First-principles data

When cubic Laves phase YPt₂ is calculated with GGA-PBEsol, the density of states within about 0.2 eV of the Fermi level is 0.550 states/eV per atom, the Drude plasma energy (mean over directions) is 3.708 eV and the resistivity times mean free path, ρλ (mean over directions) is 17.02 10⁻¹⁶ Ω m². We ran GGA-PBE on cubic YSn₃ (remark: doubtful) and found that its density of states within about 0.2 eV of the Fermi level is 0.510 states/eV per atom. We ran rSCAN on RuIr (space group R3̄m) and found that its density of states within about 0.2 eV of the Fermi level is 0.882 states/eV per atom and its mean Fermi velocity is 7.213 10⁵ m/s. When Sb₂AlP₃ (space group I4̄m2) is calculated with LDA, the density of states within about 0.2 eV of the Fermi level is 0.269 states/eV per atom. When Ti₂AlC MAX phase (space group P6₃/mmc) (+0.75% isotropic strain within the (0001) plane) is calculated with GGA-PBE, the density of states within about 0.2 eV of the Fermi level is 0.349 states/eV per atom, the energy relative to the unstrained cell is 1.505 meV/atom and the mean in-plane stress, positive in tension is 2.449 GPa. We ran GGA-PBEsol on γ-titanium aluminide (+3% equibiaxial strain in (001), other strain components zero) and found that its density of states within about 0.2 eV of the Fermi level is 0.945 states/eV per atom, its mean Fermi velocity is 3.566 10⁵ m/s, its Drude plasma energy (mean over directions) is 4.687 eV, its Drude plasma energy (in the basal plane) is 4.845 eV, its Drude plasma energy (along c) is 4.355 eV and its resistivity times mean free path, ρλ (mean over directions) is 9.079 10⁻¹⁶ Ω m². When L12 TaIr3 (space group Pm-3m) is calculated with GGA-PBEsol, the density of states within about 0.2 eV of the Fermi level is 0.363 states/eV per atom, the mean Fermi velocity is 6.155 10⁵ m/s, the shear modulus (Hill average) is 228.0 GPa, the Young's modulus (Hill average) is 564.1 GPa, the elastic constant C11 is 584.3 GPa and the elastic constant C12 is 244.0 GPa. We ran GGA-PBEsol on A15 Mo3Ge (space group Pm-3n) and found that its density of states within about 0.2 eV of the Fermi level is 0.519 states/eV per atom. When B2 NiAl (space group Pm-3m) is calculated with LAK, the density of states within about 0.2 eV of the Fermi level is 0.435 states/eV per atom and the mean Fermi velocity is 7.003 10⁵ m/s. When Li₃In₂ (space group R3̄m) (shear strain of +3% between the [11̄00] and [0001] directions) is calculated with GGA-PBE, the density of states within about 0.2 eV of the Fermi level is 0.217 states/eV per atom, the energy relative to the unstrained cell is 1.009 meV/atom, the shear stress is 0.597 GPa, the Drude plasma energy (mean over directions) is 5.380 eV and the resistivity times mean free path, ρλ (mean over directions) is 16.98 10⁻¹⁶ Ω m². When face-centered cubic palladium is calculated with AM05, the density of states within about 0.2 eV of the Fermi level is 2.116 states/eV per atom, the mean Fermi velocity is 2.960 10⁵ m/s, the Drude plasma energy (mean over directions) is 7.504 eV and the resistivity times mean free path, ρλ (mean over directions) is 4.039 10⁻¹⁶ Ω m². In experiments on it, the plasma energy is 5.5 eV. We ran GGA-PBEsol on diplatinum silicide (space group I4/mmm) (-3% isotropic strain within the (001) plane) and found that its density of states within about 0.2 eV of the Fermi level is 0.242 states/eV per atom, its mean Fermi velocity is 11.69 10⁵ m/s, its Drude plasma energy (mean over directions) is 7.867 eV, its Drude plasma energy (in the basal plane) is 6.845 eV, its Drude plasma energy (along c) is 9.589 eV and its resistivity times mean free path, ρλ (mean over directions) is 9.758 10⁻¹⁶ Ω m².